Computed values

Task: estimate the r2SCAN+rVV10 result for a (10-2)-oriented monoclinic Ge3 Sb1 Te6 surface [P2₁/m].
Answer: surface energy 0.24 J m-2

Task: estimate the r²SCAN result for a (210) slab of cubic strontium metasilicate (SrSiO₃) [Pm-3m].
Answer: surface energy 0.59 J m-2

Task: estimate the r²SCAN result for a (310)-oriented tetragonal N1 V8 surface [P4₂/mnm].
Answer: surface energy 2.98 J m-2

Q: What does r²SCAN give for a (10-11)-oriented rhombohedral Co1 Hf2 V3 surface [R-3m] (ISPIN = 1)?
A: The surface energy is 2.71 J m-2.

Task: estimate the r²SCAN result for a (100)-oriented orthorhombic Co6 Fe1 Mn1 surface [Amm2].
Answer: surface energy 2.44 J m-2

Task: estimate the r²SCAN result for a (100)-oriented monoclinic Cu2 O7 Sr4 surface [P2₁/c].
Answer: surface energy 0.66 J m-2

Q: What does optB86b-vdW give for the (10-11) surface of SnGe2As3 [P-3m1]?
A: The surface energy is 0.49 J m-2.

Q: What does r²SCAN give for a (001)-oriented orthorhombic Ga8 Ir3 Lu3 surface [Immm]?
A: The surface energy is 1.19 J m-2.

Task: estimate the r2SCAN+rVV10 result for a (011)-oriented orthorhombic Br2 Cd1 Cl2 Tl2 surface [Ama2].
Answer: surface energy 0.29 J m-2

Q: What does r²SCAN give for a (001) slab of Han purple (BaCuSi₂O₆) [I4/mmm] (remark: may be polar)?
A: The surface energy is 1.38 J m-2.

Q: What does r²SCAN give for the (10-11) surface of Dy2Fe14Al3 [R3m]?
A: The surface energy is 1.77 J m-2.

Task: estimate the r²SCAN result for a (001)-oriented orthorhombic Be1 Hf3 N1 surface [Cmcm].
Answer: surface energy 2.33 J m-2